Calculated properties

| Crystal | Space group | System | Method | Result |
|---|---|---|---|---|
| Tm2AlSi2 | Immm | - | DFT-r2SCAN | energy of the cheapest swap of two unlike atoms 1.22 eV |
| Ge4 Sr3 Zn4 | Immm | (011) surface | DFT-r2SCAN | surface energy 0.87 J/m2 |
| spinel manganese(II) chromite | - | (310) surface | HSE06, as a correction to r2SCAN+rVV10 | ionisation energy by HSE06 5.87 eV; electron affinity by HSE06 2.06 eV |
| Ag3 Cu4 | I4/mmm | (110) surface | DFT-r2SCAN | surface energy 1.27 J/m2 |